DFT results

crystal, case, method, remark, result
a-InGaZnO (In:Ga:Zn = 4:1:1), "In atom (with a share of the trapped electrons; neighbours O at 2.13, 2.19, 2.21 and 2.24 Å; nearest metal In at 2.87 Å; 4.19 Å from the defect) at interstitial H (charge -1; as a hydroxyl; nearest metals In at 2.5 Å, In at 2.5 Å, Zn at 2.5 Å, In at 2.8 Å and In at 3.0 Å)", r2SCAN, "such values missed their lab check, which had only other elements; a learned potential made the glass; metals trap two of the electrons, and in HSE06 such forms are almost never as stable as charge +1; includes a lasting rearrangement of the glass; the sign means little, as η is near 1", quadrupole coupling C_Q of ¹¹⁵In -135 MHz; field-gradient asymmetry η 0.81
non-crystalline In-Ga oxide of metal composition In:Ga = 1:1, "In atom (bonded to 6 O; to 5 O without the defect; 3.90 Å from the defect) at an O vacancy with one H 3.3 Å away (charge -1; as H on metal; the missing O was bonded to 1 In and 2 Ga; the metals nearest to the vacant site are In at 1.5 Å, Ga at 1.7 Å, Ga at 2.7 Å, Ga at 3.5 Å and In at 3.7 Å)", HSE06 on r²SCAN geometries, "such values missed their lab check, which had only other elements; a learned potential made the glass; metals trap two of the electrons, and in HSE06 such forms are almost never as stable as charge +1", quadrupole coupling C_Q of ¹¹⁵In 254 MHz
a-InGaZnO (In:Ga:Zn = 2:1:2), "In atom (bonded to 5 O at 2.13 to 2.16 Å), melt-quench model no. 6, without defects", r²SCAN with semicore states, "such values missed their lab check, which had only other elements; a learned potential made the glass", quadrupole coupling C_Q of ¹¹⁵In -200 MHz
non-crystalline In-Zn oxide of metal composition In:Zn = 1:2, "In atom (with a share of the trapped electrons; neighbours O at 2.08, 2.14 and 2.24 Å; nearest metal Zn at 2.46 Å; 3.08 Å from the defect) at an O vacancy holding one H (charge -1; as H on metal; the missing O was bonded to 3 Zn; nearest metals Zn at 1.7 Å, Zn at 1.7 Å, Zn at 2.8 Å, Zn at 3.1 Å and In at 3.1 Å)", LAK on r²SCAN geometries, "such values missed their lab check, which had only other elements; a learned potential made the glass; it may ionize in a larger cell; metals trap two of the electrons, and in HSE06 such forms are almost never as stable as charge +1; includes a lasting rearrangement of the glass", quadrupole coupling C_Q of ¹¹⁵In -361 MHz; field-gradient asymmetry η 0.49
a-InGaZnO (In:Ga:Zn = 3:1:1), "In atom (bonded to 5 O and 1 H; to 5 O without the defect; 1.98 Å from the defect) at interstitial H (charge -1; as H on metal; nearest metals Zn at 1.6 Å, In at 2.0 Å, In at 2.7 Å, Ga at 3.1 Å and In at 3.4 Å)", r2SCAN, "such values missed their lab check, which had only other elements; a learned potential made the glass; usually not the lowest form at this charge", quadrupole coupling C_Q of ¹¹⁵In -180 MHz; field-gradient asymmetry η 0.89
amorphous In-Ga-Zn oxide (In:Ga:Zn = 10:1:1), "In atom (bonded to 5 O; 2.45 Å from the defect) at an O vacancy (charge +2; the missing O was bonded to 3 In and 1 Ga; nearest metals Ga at 2.0 Å, In at 2.3 Å, In at 2.4 Å, In at 2.9 Å and In at 3.5 Å)", HSE06 on r²SCAN geometries, "such values missed their lab check, which had only other elements; a learned potential made the glass; includes a lasting rearrangement of the glass; the sign means little, as η is near 1", quadrupole coupling C_Q of ¹¹⁵In -199 MHz
non-crystalline In-Ga oxide of metal composition In:Ga = 2:1, "In atom (bonded to 5 O at 2.07 to 2.19 Å), melt-quench model no. 6, without defects", r²SCAN with semicore states, "such values missed their lab check, which had only other elements; a learned potential made the glass", quadrupole coupling C_Q of ¹¹⁵In -207 MHz
glassy In2O3, "In atom (neighbours O at 2.13, 2.13, 2.18, 2.26, 2.32 and 2.32 Å; nearest metal In at 3.17 Å; 3.32 Å from the defect) at an O vacancy (charge +2; the missing O was bonded to 4 In; nearest metals In at 2.1 Å, In at 2.3 Å, In at 2.6 Å, In at 2.7 Å and In at 3.3 Å)", HSE06 on r²SCAN geometries, "such values missed their lab check, which had only other elements; a learned potential made the glass", quadrupole coupling C_Q of ¹¹⁵In 113 MHz; field-gradient asymmetry η 0.57
a-InGaZnO (In:Ga:Zn = 1:3:2), "In atom (bonded to 5 O; 2.67 Å from the defect) at interstitial H (charge +1; as a hydroxyl; nearest metals Zn at 2.5 Å, Zn at 2.5 Å, In at 2.6 Å, In at 2.7 Å and In at 2.8 Å)", LAK on r²SCAN geometries, "such values missed their lab check, which had only other elements; a learned potential made the glass", quadrupole coupling C_Q of ¹¹⁵In -231 MHz
a-InGaZnO (In:Ga:Zn = 5:1:6), "In atom (bonded to 5 O; 3.84 Å from the defect) at an O vacancy holding one H (charge +1; as H on metal; the missing O was bonded to 4 Zn; nearest metals Zn at 1.9 Å, Zn at 1.9 Å, Zn at 1.9 Å, Zn at 2.2 Å and Ga at 3.4 Å)", LAK on r²SCAN geometries, "such values missed their lab check, which had only other elements; a learned potential made the glass", quadrupole coupling C_Q of ¹¹⁵In -212 MHz
a-InGaZnO (In:Ga:Zn = 3:2:1), "In atom (bonded to 6 O; 3.70 Å from the defect) at an O vacancy holding one H (charge +1; as H on metal; the missing O was bonded to 1 In, 1 Ga and 2 Zn; nearest metals Ga at 1.9 Å, Zn at 2.3 Å, In at 2.5 Å, Zn at 2.6 Å and Ga at 3.2 Å)", LAK on r²SCAN geometries, "such values missed their lab check, which had only other elements; a learned potential made the glass; includes a lasting rearrangement of the glass", quadrupole coupling C_Q of ¹¹⁵In 288 MHz
non-crystalline In-Zn oxide of metal composition In:Zn = 5:1, "In atom (bonded to 5 O and 1 H; to 6 O without the defect; 1.94 Å from the defect) at interstitial H (charge -1; as H on metal; nearest metals In at 1.9 Å, In at 1.9 Å, In at 3.2 Å, In at 3.2 Å and In at 3.5 Å)", HSE06 on r²SCAN geometries, "such values missed their lab check, which had only other elements; a learned potential made the glass; usually not the lowest form at this charge; includes a lasting rearrangement of the glass; the sign means little, as η is near 1", quadrupole coupling C_Q of ¹¹⁵In 256 MHz
non-crystalline In-Ga oxide of metal composition In:Ga = 3:1, "In atom (bonded to 6 O; 2.63 Å from the defect) at interstitial H (charge -1; as a hydroxyl; nearest metals Ga at 2.4 Å, In at 2.6 Å, In at 2.7 Å, In at 2.8 Å and In at 2.9 Å)", r2SCAN, "such values missed their lab check, which had only other elements; a learned potential made the glass; metals trap two of the electrons, and in HSE06 such forms are almost never as stable as charge +1; includes a lasting rearrangement of the glass", quadrupole coupling C_Q of ¹¹⁵In -239 MHz; field-gradient asymmetry η 0.41
amorphous In-Zn oxide (In:Zn = 1:1), "In atom (bonded to 5 O; 2.83 Å from the defect) at interstitial H (charge +1; as a hydroxyl; nearest metals Zn at 2.5 Å, Zn at 2.6 Å, Zn at 2.6 Å, In at 2.6 Å and In at 2.8 Å)", HSE06 on r²SCAN geometries, "such values missed their lab check, which had only other elements; a learned potential made the glass; the sign means little, as η is near 1", quadrupole coupling C_Q of ¹¹⁵In -268 MHz
a-InGaZnO (In:Ga:Zn = 1:2:1), "In atom (bonded to 6 O; to 7 O without the defect; 2.33 Å from the defect) at an O vacancy (charge 0; the missing O was bonded to 1 In and 2 Ga; nearest metals Ga at 1.5 Å, Ga at 1.6 Å, In at 2.3 Å, Zn at 2.9 Å and Zn at 2.9 Å)", HSE06 on r²SCAN geometries, "such values missed their lab check, which had only other elements; a learned potential made the glass", quadrupole coupling C_Q of ¹¹⁵In -146 MHz
amorphous In-Ga-Zn oxide (In:Ga:Zn = 2:3:1), "In atom (bonded to 5 O; 3.59 Å from the defect) at an O vacancy (charge 0; the missing O was bonded to 2 In and 2 Ga; nearest metals In at 1.9 Å, Ga at 1.9 Å, Ga at 2.4 Å, In at 2.4 Å and In at 3.6 Å)", HSE06 on r²SCAN geometries, "such values missed their lab check, which had only other elements; a learned potential made the glass", quadrupole coupling C_Q of ¹¹⁵In 303 MHz
non-crystalline In-Zn oxide of metal composition In:Zn = 1:3, "In atom (bonded to 4 O; 3.84 Å from the defect) at an O vacancy (charge +2; the missing O was bonded to 4 Zn; nearest metals Zn at 1.8 Å, Zn at 1.9 Å, Zn at 2.0 Å, Zn at 2.1 Å and Zn at 3.0 Å)", r2SCAN, "such values missed their lab check, which had only other elements; a learned potential made the glass", quadrupole coupling C_Q of ¹¹⁵In 200 MHz; field-gradient asymmetry η 0.67
amorphous In-Ga-Zn oxide (In:Ga:Zn = 2:1:1), "In atom (bonded to 5 O; 2.27 Å from the defect) at an O vacancy (charge +2; the missing O was bonded to 3 In and 1 Ga; nearest metals In at 2.2 Å, In at 2.3 Å, Ga at 2.4 Å, In at 2.5 Å and In at 3.3 Å)", LAK on r²SCAN geometries, "such values missed their lab check, which had only other elements; a learned potential made the glass", quadrupole coupling C_Q of ¹¹⁵In 347 MHz
non-crystalline In-Ga oxide of metal composition In:Ga = 1:2, "In atom (bonded to 5 O at 2.11 to 2.34 Å), melt-quench model no. 6, without defects", LAK on r²SCAN geometries, "such values missed their lab check, which had only other elements; a learned potential made the glass", quadrupole coupling C_Q of ¹¹⁵In 223 MHz
a-InGaZnO (In:Ga:Zn = 5:1:3), "In atom (bonded to 5 O; 3.62 Å from the defect) at an O vacancy holding one H (charge +1; as H on metal; the missing O was bonded to 2 In and 2 Zn; nearest metals Zn at 1.9 Å, Zn at 2.0 Å, In at 2.2 Å, In at 2.4 Å and Ga at 3.3 Å)", HSE06 on r²SCAN geometries, "such values missed their lab check, which had only other elements; a learned potential made the glass", quadrupole coupling C_Q of ¹¹⁵In 255 MHz
amorphous In-Ga-Zn oxide (In:Ga:Zn = 1:4:1), "In atom (bonded to 5 O at 2.04 to 2.29 Å), defect-free, quenched sample 4", r²SCAN with semicore states, "such values missed their lab check, which had only other elements; a learned potential made the glass", quadrupole coupling C_Q of ¹¹⁵In -368 MHz
amorphous In-Zn oxide (In:Zn = 2:1), "In atom (bonded to 5 O; 3.74 Å from the defect) at interstitial H (charge -1; as H on metal; nearest metals Zn at 1.9 Å, In at 2.0 Å, Zn at 2.1 Å, Zn at 2.8 Å and In at 3.3 Å)", r2SCAN, "such values missed their lab check, which had only other elements; a learned potential made the glass; usually not the lowest form at this charge", quadrupole coupling C_Q of ¹¹⁵In 286 MHz; field-gradient asymmetry η 0.49
amorphous InGaZnO4, "In atom (bonded to 5 O; to 6 O without the defect; 2.41 Å from the defect) at an O vacancy holding one H (charge -1; as H on metal; the missing O was bonded to 1 In, 2 Ga and 1 Zn; nearest metals Ga at 1.5 Å, Zn at 1.7 Å, In at 2.4 Å, Ga at 2.5 Å and Ga at 2.9 Å)", HSE06 on r²SCAN geometries, "such values missed their lab check, which had only other elements; a learned potential made the glass; it may ionize in a larger cell; metals trap two of the electrons, and in HSE06 such forms are almost never as stable as charge +1", quadrupole coupling C_Q of ¹¹⁵In 279 MHz
amorphous In-Zn oxide (In:Zn = 1:5), "In atom (bonded to 6 O; 3.48 Å from the defect) at an O vacancy holding two H (charge 0; as two H on metals; the missing O was bonded to 4 Zn; nearest metals Zn at 1.7 Å, Zn at 2.0 Å, Zn at 2.1 Å, Zn at 2.6 Å and In at 3.1 Å)", r2SCAN, "such values missed their lab check, which had only other elements; a learned potential made the glass", quadrupole coupling C_Q of ¹¹⁵In 117 MHz; field-gradient asymmetry η 0.64